Cu incorporated on the Y sublattice in monoclinic YAl3N4 [Cm, no. 8] (an ordered alloy) was studied in DD-RSH-CAM, where its distance from the Cu atom to its nearest neighbour, N (charge +4) equals 1.86 Å, its displacement of the Cu atom from the lattice site (charge +4) equals 1.08 Å, its distance from the Cu atom to its nearest neighbour, N (charge +2) equals 1.88 Å, its displacement of the Cu atom from the lattice site (charge +2) equals 0.58 Å, its distance from the Cu atom to its nearest neighbour, N (charge 0) equals 1.98 Å and its displacement of the Cu atom from the lattice site (charge 0) equals 0.18 Å.

Within DD-RSH-CAM, Cu on Ga's site in wurtzite GaN [P63mc] is found to have a distance from the Cu atom to its nearest neighbour, N (charge +1) of 1.90 Å, a displacement of the Cu atom from the lattice site (charge +1) of 0.05 Å, a distance from the Cu atom to its nearest neighbour, N (charge 0) of 1.95 Å, a displacement of the Cu atom from the lattice site (charge 0) of 0.18 Å, a distance from the Cu atom to its nearest neighbour, N (charge -1) of 1.97 Å and a displacement of the Cu atom from the lattice site (charge -1) of 0.03 Å.